According to PBEsol, Ag2SnTe3 (100) (space group #36) (slab thickness = 20.2 Å) has an E_vac − E_VBM of 4.68 eV.
According to PBEsol, a slab model of the (110) surface of ZrAu2 (with a thickness of about 10 Å) has a lattice constant a of 5.018 Å, a length of lattice vector b of 8.743 Å, a mean nearest-neighbour distance of 2.854 Å and a geometric thickness (center to center of the outermost atoms) of 7.477 Å.